DFT results

We ran HSE06 on Be on Ga's site next to Be on Ga's site in β-Ga2O3 [C2/m] (charge -1, spin 1/2, on the Ga site with 4 O at a mean 1.84 Å and the Ga site with 4 O at a mean 1.84 Å, about Cs symmetry, nucleus: Ga with 4 O at 1.83 to 1.87 Å, 3.45 Å from the atom with the most spin, mean of 2 alike) (remark: the isotropic part lacks core polarization) and found that its smallest-magnitude principal value of the ⁶⁹Ga hyperfine tensor is -6.46 MHz, its ⁶⁹Ga principal hyperfine coupling constant (second largest in magnitude) is -7.66 MHz and its principal value of A(⁶⁹Ga) with the greatest magnitude is -7.82 MHz.

When an O atom (neighbours Ga at 1.81 Å (which has 4 O), Ga at 1.85 Å (4 O), In at 2.52 Å (6 O); 2.66 Å from the defect) at interstitial H (charge -1; as H on metal; nearest metals Zn at 1.6 Å, Ga at 2.2 Å, Ga at 2.6 Å, Ga at 3.0 Å and Zn at 3.1 Å) in amorphous In-Ga-Zn oxide (In:Ga:Zn = 1:1:4) is calculated with HSE06 on r2SCAN geometries (remark: such values missed their lab check; a learned potential made the glass; usually not the lowest form at this charge; includes a lasting rearrangement of the glass), the C_Q(¹⁷O) is 4.22 MHz and the quadrupolar asymmetry parameter ηQ is 0.70.

We ran r2SCAN on r2SCAN+rVV10 geometries on a C atom (bonded to 2 H and 2 F) of intact adsorbed CH2F2 on bare TiN(100) surface (coverage 0.86 per nm²) (remark: the hole is probably overscreened in this small cell) and found that its Bader charge of C with the core hole (hole charge included) is -0.02 e and its adsorbate Bader electron gain in the core-hole state (overstates charge transfer) is 0.79.

When substitutional N on the O site paired with substitutional F on the O site in o-hafnium oxide [Pca21, No. 29] (charge +1, spin 1/2, on the O site with 3 Hf at a mean 2.10 Å and the O site with 3 Hf at a mean 2.10 Å, about C1 symmetry, nucleus: Hf with 1 N at 2.10 Å and 6 O at 2.13 to 2.22 Å, 2.1 Å from the atom with the most spin) is calculated with HSE06 (remark: the electron may be partly the host's own; the isotropic part lacks core polarization), the ¹⁷⁷Hf Fermi contact hyperfine interaction is -24.6 MHz and the ¹⁷⁷Hf dipolar HFC A_dip (A∥ = A_iso + 2A_dip) is 0.68 MHz.